| Crystal | Space group | Case | Functional | Remark | Surface energy γ [J m-2] |
|---|---|---|---|---|---|
| ZrTiSi2 | P21/m | (100) surface, 5.1 Å film | DFT (PBE) | doubtful: it includes the strain energy of another functional's geometry | 1.8 |
| WMo3 | P4/mmm | (110) surface, 6.7 Å film | PET-OMAD-S (machine-learned potential) | - | 3.2 |
| HgZn₃S₄(010) slab | Cm, No. 8 | 3.9 Å film | DFT (PBEsol) | - | 0.3 |
| TiAl(112̄0) slab | P6̄m2, No. 187 | 10.1 Å film | PET-OMat-S (machine-learned potential) | - | 1.5 |
| Fe₂ZrSi₂(100) slab | I4/mmm, No. 139 | 7.6 Å film | DFT (LDA) | doubtful: it includes the strain energy of another functional's geometry | 3.1 |
| HfRh3 | Pm-3m | (111) surface, 9.1 Å film | DFT (r2SCAN) | doubtful: it includes the strain energy of another functional's geometry | 2.2 |
| SnHfO₄(100) slab | Cmmm, No. 65 | 13.5 Å film | DFT (r2SCAN) | - | 1.2 |
| PtPdGeSi | Pmc21 | (010) surface, 18.5 Å film | SevenNet-l3i5 (machine-learned potential) | - | 1.5 |
| Hf₄ZrC₅(110) slab | C2/m, No. 12 | 6.2 Å film | DFT (r2SCAN) | doubtful: it includes the strain energy of another functional's geometry | 3.8 |
| β-CoGa(110) slab | - | 6.1 Å film | r2SCAN+rVV10 | doubtful: it includes the strain energy of another functional's geometry | 2.1 |
| ZrPtSi₂(010) slab | Pmn2₁, No. 31 | 11.5 Å film | DFT (PBEsol) | - | 2.0 |
| LaPt₂GeSi(100) slab | P4/nmm, No. 129 | 8.7 Å film | DFT (PBE) | - | 1.1 |
| C54-TiSi₂(010) slab | - | 4.1 Å film | DFT (PBE) | doubtful: it includes the strain energy of another functional's geometry | 1.9 |
| WGeSi(110) slab | I4mm, No. 107 | 11.6 Å film | DFT (PBE) | - | 2.0 |
| NiAs-type CrSb(112̄0) slab | - | 3.9 Å film | MACE-MPA-0 (machine-learned potential) | - | 0.8 |
| AgInSn(010) slab | Amm2, No. 38 | 6.9 Å film | DFT (r2SCAN) | doubtful: it includes the strain energy of another functional's geometry | 0.5 |